Calculated properties

| crystal | system | functional | remark | result |
|---|---|---|---|---|
| α-quartz SiO2(0001) with 9.7 geminal silanols per nm², then modified (OH replaced by F: 6.3 per nm²) | recoil ejection of SiF2 from the surface, kick along the outward normal to the group SiF2 as a whole, which has 2 Si-O bonds to the surface and whose Si lies 1.28 Å below the highest atom, 1.44 nm² cell at 0 K | r2SCAN | not checked against measurements | unrelaxed binding energy of SiF2 (cost of removal as a neutral unit, all atoms fixed) 10.50 eV |
| pristine (-111) facet of m-ZrO2 | recoil ejection of O from the surface, T = 0 K, cell area A = 1.33 nm², outward recoil ⊥ surface, O bound to 3 substrate Zr atoms, height −0.45 Å relative to the topmost atom | RPBE on r2SCAN geometries | not checked against measurements | ΔE for removal of neutral O to infinity (all atoms frozen) 8.76 eV |
| (111) face of silicon with Br at a coverage of 5.2 nm⁻² substituting for H in an original termination of one H per outermost atom | recoil ejection of Br from the surface, bromine at the very top of the slab, attached through 1 Br–Si bond, recoiling perpendicularly outward, 0 K, 1.15 nm² cell | r2SCAN+rVV10 on r2SCAN geometries | the same calculation in r2SCAN missed its lab check on differences between elements' cohesive energies | ΔE for removal of neutral Br to infinity (all atoms frozen) 3.71 eV |
| fluorinated α-Al2O3(1-102), with 8.2 terminal F and 8.2 bridging F per nm² | recoil ejection of F from the surface, F atom 0.01 Å below the topmost atom, with 1 F-Al bond to the surface, recoil along the outward surface normal, 1.22 nm² cell, 0 K | HSE06 on r2SCAN geometries | not checked against measurements | ΔE for removal of neutral F to infinity (all atoms frozen) 6.76 eV |
| rearranged form of bare monoclinic HfO2(001) | recoil ejection of O from the surface, kick along the outward normal to the O atom, which has 2 O-Hf bonds to the surface and is outermost, 1.06 nm² cell at 0 K | r2SCAN+rVV10 on r2SCAN geometries | not checked against measurements | ΔE for removal of neutral O to infinity (all atoms frozen) 9.76 eV |
| HF-modified H:Si0.5Ge0.5(100)-(2×1) (1.6 added HF/nm², originally one H per dimer atom) | recoil ejection of SiF2 from the surface, kick along the outward normal to the group SiF2 as a whole, which has 1 Si-Si and 1 Si-Ge bonds to the surface and whose Si lies 1.45 Å below the highest atom, 1.22 nm² cell at 0 K | HSE06 on r2SCAN geometries | not checked against measurements | unrelaxed binding energy of SiF2 (cost of removal as a neutral unit, all atoms fixed) 3.41 eV |
| initially bare TiN(100), then modified (N replaced by 3 Cl: 1.4 per nm²) | recoil ejection of Cl from the surface, T = 0 K, cell area A = 0.71 nm², outward recoil ⊥ surface, Cl bound to 4 substrate Ti atoms, height −0.95 Å relative to the topmost atom | PBEsol on r2SCAN geometries | not checked against measurements | ΔE for removal of neutral Cl to infinity (all atoms frozen) 4.78 eV |
| Cl-modified Cu(111) (6.1 Cl nm⁻² added to the bare surface) | recoil ejection of Cl from the surface, outward normal impulse on an outermost chlorine atom bound to the surface via 3 copper neighbors, 0.66 nm² simulation cell at 0 K | PBEsol on r2SCAN geometries | the same calculation in r2SCAN missed its lab check on differences between elements' cohesive energies | ΔE for removal of neutral Cl to infinity (all atoms frozen) 3.69 eV |
| diamond(111), with one H on each top C atom | recoil ejection of CH from the surface, kick along the outward normal to the group CH as a whole, which has 3 C-C bonds to the surface and whose C lies 1.10 Å below the highest atom, 0.88 nm² cell at 0 K | HSE06 on r2SCAN geometries | the same calculation in r2SCAN missed its lab check on differences between elements' cohesive energies | unrelaxed binding energy of CH (cost of removal as a neutral unit, all atoms fixed) 12.31 eV |
| β-Si3N4(0001) with 6.0 Si-H and 6.0 NH per nm² | recoil ejection of NH from the surface, kick along the outward normal to the group NH as a whole, which has 2 N-Si bonds to the surface and whose N lies 1.22 Å below the highest atom, 1.50 nm² cell at 0 K | r2SCAN | not checked against measurements | unrelaxed binding energy of NH (cost of removal as a neutral unit, all atoms fixed) 7.38 eV |
| O-modified W(110) (3.5 O nm⁻² added to the bare surface) | recoil ejection of O from the surface, outward normal impulse on an outermost oxygen atom bound to the surface via 3 tungsten neighbors, 0.85 nm² simulation cell at 0 K | r2SCAN+rVV10 on r2SCAN geometries | the same calculation in r2SCAN missed its lab check on differences between elements' cohesive energies | ΔE for removal of neutral O to infinity (all atoms frozen) 7.59 eV |
| fluorinated MgO(111), with 13.1 bridging F per nm² | recoil ejection of MgF from the surface, kick along the outward normal to the group MgF as a whole with ligands that it shared with its neighbours, which has 3 Mg-O, 2 Mg-F and 2 F-Mg bonds to the surface and whose Mg lies 0.96 Å below the highest atom, 0.91 nm² cell at 0 K | r2SCAN | not checked against measurements | unrelaxed binding energy of MgF (cost of removal as a neutral unit, all atoms fixed) 11.01 eV |
| clean Al(111) | recoil ejection of Al from the surface, kick 25° from the outward normal at a random open azimuth to the Al atom, which has 9 Al-Al bonds to the surface and is outermost, 0.83 nm² cell at 0 K | PBEsol on r2SCAN geometries | the same calculation in r2SCAN missed its lab check on differences between elements' cohesive energies | ΔE for removal of neutral Al to infinity (all atoms frozen) 4.41 eV |
| single WS2 sheet | recoil ejection of S from the surface, kick 25° from the outward normal at a random open azimuth to the S atom, which has 3 S-W bonds to the surface and is outermost, 1.39 nm² cell at 0 K | PBEsol on r2SCAN geometries | not checked against measurements | ΔE for removal of neutral S to infinity (all atoms frozen) 6.84 eV |
| 4H-SiC(0001), with one OH on each top Si atom | recoil ejection of OH from the surface, OH launched as a whole along the outward normal, its O having 1 bond to surface Si and lying 0.41 Å below the outermost atom, 0.98 nm² surface cell, T = 0 K | PBEsol on r2SCAN geometries | not checked against measurements | unrelaxed binding energy of OH (cost of removal as a neutral unit, all atoms fixed) 6.08 eV |
| rearranged form of amorphous InGaZnO4 with OH | recoil ejection of OH from the surface, OH launched as a whole along the outward normal, its O having 1 bond to surface Ga and lying 1.33 Å below the outermost atom, 1.16 nm² surface cell, T = 0 K | PBEsol on r2SCAN geometries | not checked against measurements; a learned potential made the glass | unrelaxed binding energy of OH (cost of removal as a neutral unit, all atoms fixed) 4.79 eV |